Calculated properties

Within HSE06 on r²SCAN geometries, a Ga atom (bonded to 5 O at 1.81 to 2.14 Å) in amorphous InGaZnO4 (cooled at 270 K/ps) (defect-free, quenched sample 5) (remark: such values missed their lab check; a learned potential made the glass) is found to have a quadrupole coupling C_Q of ⁷¹Ga of -25.6 MHz.